DFT results

[Sn(C5H7O2)(H2O)2]+ in water, seesaw, singlet, ligand bound by 2 carbonyl O; ligand, in any protonation state: acetylacetonate
functional: B3LYP-D4/C-PCM with 12 explicit outer waters
mean bond length from Sn to the ligand's carbonyl O: 2.194 Å
d_avg(Sn–OH₂): 2.513 Å
number of solute–outer water hydrogen bonds with the solute as donor: 4
no. of H-bonds accepted from outer H₂O: 3